Calculated properties

According to HSE06-D3(BJ)//r2SCAN+rVV10, the etch step (*O)3SiH + HF(g) → (*O)3SiF + H2(g) (HF replacing H) on α-cristobalite SiO2(101) with 4.9 single silanols per nm² (1.63 nm² cell) (remark: r2SCAN+rVV10 missed its lab check on barriers) has an Ea (from the adsorbed state) of 1.87 eV, a transition-state energy relative to the separated reactants of 1.23 eV and a backward barrier from the surface-bound products of 2.61 eV.